Calculated properties

| Crystal | Symmetry | System | Functional | Remark | m$_h$* (harmonic average over directions) [m0] |
|---|---|---|---|---|---|
| InGaCdO$_4$ | R3m | - | GGA-PBEsol | doubtful | 0.909 |
| Cd$_4$ScAlO$_7$ | P6$_3$/mmc | constrained to the Zn$_4$ScAlO$_7$ lattice | GGA-PBEsol | - | 0.941 |
| lutetium disilicate | C2/m | - | r2SCAN+rVV10+SOC | - | 3.129 |
| C10Br8N2 | P21/c | at 2 GPa | LDA | doubtful | 2.162 |